Computed values

ordered Cd₀.₆₂₅Hg₀.₃₇₅Te (space group Pm, No. 6), ordering with Pm symmetry, 46% of pairs unlike; revPBE (remark: doubtful: it includes the strain energy of another functional's geometry); energy relative to the Pm order with 33% unlike pairs: 0.369 meV/atom
ordered Ga₀.₂₅Al₀.₇₅N (space group Pm, No. 6), ordering with Pm symmetry, 38% of pairs unlike; DFT-PBEsol; energy relative to the Pm order with 33% unlike pairs: -0.269 meV/atom
ordered GeS₀.₂₅Se₀.₂₅Te₀.₅ (space group Pm, No. 6), ordering with Pm symmetry, 17% of pairs unlike; r2SCANh (remark: doubtful: it includes the strain energy of another functional's geometry); energy relative to the Pm order with 33% unlike pairs: 6.597 meV/atom